| formula | space group | system | method | remark | result |
|---|---|---|---|---|---|
| free pair of neutral sodium and germanium atoms | - | lowest-energy spin-unrestricted solution found | scalar-relativistic r2SCAN | - | ⟨S²⟩ at 0.15 Å 0.75; ⟨S²⟩ at 0.2 Å 0.75; ⟨S²⟩ at 0.25 Å 0.76; ⟨S²⟩ at 0.3 Å 0.76; ⟨S²⟩ at 0.35 Å 0.75; ⟨S²⟩ at 0.4 Å 0.75 |
| α-quartz silica | - | point defect Ag(Si), most stable configuration of each charge state | DD-r2SCAN | depends on the cell's size; not checked against measurements | pressure dependence of the (0/-1) level above EV, d(ET − EV)/dP 131 meV/GPa; ∂(E_CBM − ε(0/-1))/∂P -2 meV/GPa |
| dimerized Si(100) (2×1) carrying 1.7 F atoms/nm² on former Cl sites of an adlayer of one Cl per dimer atom | - | recoil ejection of F from the surface, 6.889 eV F recoil perpendicular to and away from the surface, site 0.44 Å below the outermost atom, 1 F–Si surface bond, cell area 1.18 nm², 0 K, one run | r2SCAN molecular dynamics | - | site-projected magnetic moment of the F (atomic spheres) at 6.74 fs 0.00 μB; site-projected magnetic moment of the F (atomic spheres) at 14.89 fs 0.00 μB; site-projected magnetic moment of the F (atomic spheres) at 25.29 fs 0.32 μB; site-projected magnetic moment of the F (atomic spheres) at 36.22 fs 0.48 μB; site-projected magnetic moment of the F (atomic spheres) at 52.19 fs 0.55 μB; site-projected magnetic moment of the F (atomic spheres) at 70.47 fs 0.59 μB |
| low-density a-InGaZnO4 (5.53 g/cm³) with interstitial H | - | - | DD-PBE0 | a learned potential made the glass; not checked against measurements; only 11 of 32 sites gave a value; in r2SCAN it would probably ionise first at some sites; a larger cell would probably lower r2SCAN's barrier at some sites | standard deviation among sites of the lowest single-hop barrier for hydrogen hopping from a metal to a hydroxyl, charge state -1 0.34 eV |
| interstitial H in amorphous Ga-Zn oxide (Ga:Zn = 1:1) | - | mean over sites | HSE06 (relaxed in HSE06) | a learned potential made the glass; not checked against measurements; in r2SCAN it would probably ionise first at some sites; a larger cell would probably lower r2SCAN's barrier at some sites | ΔE‡ of the lowest-barrier hop from H on metal to hydroxyl, defect charge -1 1.41 eV |
| bare TiN(100) | - | Ru atom (in C8H10O2Ru; bonded to 6 C, and to Ti of the surface) of the adsorbed product of the step Ru(dmbd)(CO)3 → Ru(dmbd)(CO)2* + CO* (dmbd = 2,3-dimethylbutadiene), coverage 0.86 per nm² | PBEsol ΔSCF on r2SCAN+rVV10 geometries | not checked against measurements; the product may have lower forms; less sure for a transition metal in a compound | core-level Ru 3d5/2 binding-energy shift (relative to Ru bonded to 7 C in gaseous Ru(dmbd)(CO)3, after adding the adsorbate-free surface's work function) -3.97 eV |
| AlF_ads on rhodium (111) | - | - | rev-vdW-DF2 | this method missed its lab check on binding energies | adsorption Gibbs free energy ΔG_ads(T, p) at T = 200 °C and p = 10 Pa, harmonic approximation -2.00 eV; adsorption Gibbs free energy ΔG_ads(T, p) at T = 300 °C and p = 10 Pa, harmonic approximation -1.77 eV; adsorption Gibbs free energy ΔG_ads(T, p) at T = 400 °C and p = 10 Pa, harmonic approximation -1.54 eV |
| substitutional Mo at the Ni site 4.0 Å below the Ni/Si-terminated NiSi(111) surface | - | shortest axis b, longest axis c | r2SCAN+rVV10 on rescaled rev-vdW-DF2 geometries | the same calculation in rev-vdW-DF2 missed its lab check on pure metals | substitution energy of Mo for Ni relative to solid Mo and ferromagnetic bulk Ni 1.52 eV |
| one Hf atom on free-standing monolayer InSe with one Se vacancy in the upper face | - | where it lands from above | r2SCAN+rVV10 | this method missed its lab check; the atom pulls one of the sheet's from its place | height above the mid-plane of the sheet 3.14 Å |
| CH2 on fluorinated m-HfO2(-111), surface F density 18.3 × 10¹⁴ cm⁻² | - | adsorbed as the whole molecule, 0.76 per square nanometre | r2SCAN+rVV10 | the surface is metastable, as it has a lower form; a bond of the surface opens | distortion energy of the surface on adsorption 1.90 eV; adsorbate distortion energy 0.27 eV; interaction energy of the strained adsorbate and surface in the distortion/interaction analysis -4.15 eV; non-local van der Waals contribution to the adsorption energy -0.18 eV; zero-point vibrational energy difference upon adsorption 0.28 eV; maximum harmonic frequency of the adsorbate 3157 cm-1 |
| single Ag atom on freestanding monolayer 1H-MoS2 with one Mo and its six coordinating S atoms removed | - | relaxed adsorption geometry | r2SCAN+rVV10 | - | Bader partial charge of silver -0.27 e; Hirshfeld magnetic moment of Ag 0.17 μB; total spin moment M_tot 5 μB; minimum Ag–Mo separation 3.02 Å |
| surface reaction SiCl2F2* → SiClF2* + Cl* on the Ni-terminated δ-Ni2Si(100) surface (axes b < a < c) | - | - | rev-vdW-DF2 | - | breaking Si-Cl bond distance at the TS 2.11 Å; absolute value of the transition-state imaginary frequency, frozen slab 72 cm-1; q_ads(TS), net Bader charge -0.17 e; ZPE correction to the forward barrier -0.02 eV |
| solid-phase Ga2Br6 | - | molecular crystal in the P21/c structure, primitive cell of 2 formula units | rev-vdW-DF2 | - | ρ 3.990 g/cm^3; lattice parameter along the unique axis 5.556 Å; lowest optical phonon frequency ω_opt(Γ) 24 cm-1 |
| a-In-Ga-O (In:Ga = 3:1) containing an O_i defect | - | at a site where it rests at charge 0 as a peroxide ion, with O bonded to In at 2.12 Å, In at 2.13 Å, In at 2.63 Å, and O bonded to In at 2.16 Å, In at 2.41 Å, In at 2.54 Å | DFT (r2SCAN) | a learned potential made the glass; not checked against measurements, and a related check on crystals missed; a single hole may be bound too weakly; one site in one model | correlation energy U -0.71 eV |
| hydrolysis of the Si–N bond in the silicon nitride cluster model Si(NHSiH3)2F-NHSiH3 by water in aqueous solution | - | extra explicit H2O: 3, medium: pure water, mechanism: associative | ωB97M-V/C-PCM//B3LYP-D4 | this method missed its lab check | complexation free energy at 25 °C (reactant complex minus separated reactants) 25.9 kJ/mol; ΔG_TS1 relative to the sum of the isolated reactants (Si–O bond making, T = 25 °C) 45.5 kJ/mol; G(first intermediate, adduct) − G(separated reactants) at 25 °C 39.9 kJ/mol; Gibbs energy ΔG at 25 °C of transition state 2 (3 hydrogen transfers) referenced to infinitely separated reactants 76.4 kJ/mol; ΔG(separated reactants → adduct Int2) at 25 °C 20.6 kJ/mol; Gibbs energy ΔG of the Si–N bond-breaking transition state TS3 at 25 °C referenced to infinitely separated reactants 18.1 kJ/mol |
| gas-phase dissociation MgEtCl → MgCl + C2H5 | - | - | B2GP-PLYP-D3(BJ)//ωB97X-D3(BJ) | not checked against measurements | bond strength (BDE, 0 K) 2.33 eV |
| sinoite (disilicon dinitride oxide) | - | v(O)–Al(Si) complex, C1-symmetric defect with net charge +1 | DFT (r2SCAN) | - | mean separation of the defect's aluminum atom from 3 neighbouring nitrogen atoms 1.755 Å; total magnetic moment (spin contribution) 0 μB |
| bixbyite indium oxide | Ia-3 | point defect Be(In), most stable configuration of each charge state | DD-r2SCAN | not checked against measurements | lowest principal elastic dipole moment at charge -1 and EF = Ev (positive sign: defect expands the lattice) -11.9 eV; middle eigenvalue of the elastic dipole tensor, charge state -1, EF at the valence band maximum (positive for lattice expansion) -6.4 eV; highest elastic dipole principal value for the defect with charge -1, Fermi level at the top of the valence band (expansion positive) -1.7 eV |
| amorphous In-Zn oxide (In:Zn = 5:1) | - | O atom (neighbours Zn at 2.08 Å (which has 4 O), In at 2.09 Å (5 O), In at 2.17 Å (5 O), In at 2.37 Å (6 O)), defect-free, quenched sample 1 | LAK ΔSCF on r2SCAN geometries | not checked against measurements; a learned potential made the glass | O 1s core-level binding energy shift relative to the O average in the defect-free film 0.50 eV |
| gas-phase oxidative-addition pathway from Ru(C6H6) + SiH2Cl2 to RuH(SiHCl2)(C6H6) | - | - | CCSD(T)//ωB97X-D3(BJ) (ωB97X-V for some structures) | the same calculation in ωB97M-V missed its lab check on transition metals' reaction enthalpies | heat of reaction ΔH at 298 K -263.0 kJ/mol |
| rhodium silicide (RhSi) | P2_13 | unsupported Ø 1.04 nm nanowire with [111] axial orientation, made, Rh27Si27 per period, 54 atoms in total | PBEsol on rescaled r2SCAN geometries | partly reconstructed from the ideal cut | g(EF), electronic density of states per atom at the Fermi level 0.535 states/(eV atom) |
| first transition state in the aqueous cleavage of the Si-O bond of Si(OH)3-OH by H2PO4⁻ | - | 3 further explicit waters, etchant at 1 mol/L, associative path; at this point: Si-O forms and H transfer | ωB97M-V/SMD//B3LYP-D4 | - | Si(central)–O(leaving) Wiberg index 0.56; intrinsic atomic orbital (IAO) charge on the Si center 1.88 e; net atomic charge of the leaving O from IAO population analysis -0.79 e; Wiberg index of the developing Si···O bond 0.43 |
| Al-substituted polar orthorhombic ZrO2 with Al on 12.5% of cation sites and 3.12% of the O sites vacant to compensate it | - | stress-free, Zr28Al4O62 SQS supercell, one configuration | DFT (LDA) | not checked against measurements; the polar phase is strongly distorted | unit-cell parameter a 5.170 Å; b-axis lattice parameter 4.984 Å; lattice parameter c 5.010 Å |
| MgNiGe | Pnma | - | r2SCAN + spin-orbit coupling | not checked against measurements | ballistic conductance per unit area across the (001) plane 0.493 ×10¹⁵ S/m²; ballistic conductance per unit area across the (100) plane 0.406 ×10¹⁵ S/m²; ballistic conductance per unit area across the (010) plane 0.655 ×10¹⁵ S/m²; ballistic conductance per unit area across the (110) plane 0.597 ×10¹⁵ S/m²; ballistic conductance per unit area across the (101) plane 0.470 ×10¹⁵ S/m²; ballistic conductance per unit area across the (011) plane 0.636 ×10¹⁵ S/m² |